According to DFT (PBEsol), Hf5 Sb4 (I4/m, No. 87) has a density of states within about 0.4 eV of the Fermi energy of 0.879 states/eV per atom. At the DFT (r2SCAN) level, Mo6 Ni7 (R3̄m, No. 166) shows a density of states within about 0.4 eV of the Fermi energy of 1.132 states/eV per atom. At the DFT (r2SCAN) level, a neutral Ar interstitial in AuAsTe (P-1) (30-atom cell) shows a density of states within about 0.4 eV of the Fermi energy of 0.325 states/eV per atom. According to hybrid DFT (HSE06), a neutral Ta vacancy (next to 6 Co and 6 Ru) in Ta2NbRu4Co5 (Pm) (24-atom cell) has a density of states within about 0.4 eV of the Fermi energy of 0.725 states/eV per atom. According to hybrid DFT (HSE06), a neutral Co vacancy in V6RhCo (Pm-3) (32-atom cell) has a density of states within about 0.4 eV of the Fermi energy of 0.622 states/eV per atom. At the hybrid DFT (HSE06) level, Au at the Cu position (site 2 of 2) in Cu2 Yb1 (P6₃/mmc, No. 194) (12.5% Au substitution) shows a density of states within about 0.4 eV of the Fermi energy of 0.391 states/eV per atom. According to DFT (r2SCAN), Hf1 S1 Se3 Ta1 (P3m1, No. 156) has a density of states within about 0.4 eV of the Fermi energy of 0.344 states/eV per atom. At the rev-vdW-DF2 level, a neutral missing Cu atom in Cu2 Mg1 Pt1 Sc4 (R3̄m, No. 166) (32-atom host supercell) shows a density of states within about 0.4 eV of the Fermi energy of 0.875 states/eV per atom.